Simulation summary

compound, system, functional, remark, result
amorphous InGaZnO4 with a low mass density of 5.24 g cm⁻³, "Zn atom (bonded to 4 O; 2.03 Å from the defect) at an O vacancy (charge +2; the missing O was bonded to 1 Ga and 2 Zn; nearest metals Zn at 1.9 Å, Zn at 2.0 Å, Ga at 2.2 Å, Zn at 3.3 Å and Ga at 3.5 Å)", LAK on r²SCAN geometries, such values missed their lab check; a learned potential made the glass, C_Q (e²qQ/h) of ⁶⁷Zn 27.2 MHz
amorphous 1:1:2 indium-gallium-zinc oxide, "Zn atom (bonded to 4 O; 3.85 Å from the defect) at an O vacancy holding two H (charge 0; as two H on metals; the missing O was bonded to 2 In and 2 Zn; nearest metals Zn at 2.1 Å, Zn at 2.2 Å, In at 2.2 Å, In at 2.5 Å and Zn at 3.5 Å)", LAK on r²SCAN geometries, such values missed their lab check; a learned potential made the glass, C_Q (e²qQ/h) of ⁶⁷Zn 19.2 MHz
"indium zinc oxide (amorphous, 1 In per 3 Zn)", "Zn atom (bonded to 4 O; 3.90 Å from the defect) at an O vacancy holding one H (charge +1; as H on metal; the missing O was bonded to 1 In and 3 Zn; nearest metals Zn at 2.0 Å, Zn at 2.0 Å, In at 2.4 Å, Zn at 2.4 Å and Zn at 3.2 Å)", HSE06 on r²SCAN geometries, "such values missed their lab check; a learned potential made the glass; the sign means little, as η is near 1", C_Q (e²qQ/h) of ⁶⁷Zn -16.5 MHz
amorphous 1:3:6 indium-gallium-zinc oxide, "Zn atom (bonded to 4 O at 1.98 to 2.09 Å), defect-free, quenched sample 2", DFT-r2SCAN, such values missed their lab check; a learned potential made the glass, C_Q (e²qQ/h) of ⁶⁷Zn 27.9 MHz; quadrupolar asymmetry parameter η_Q 0.48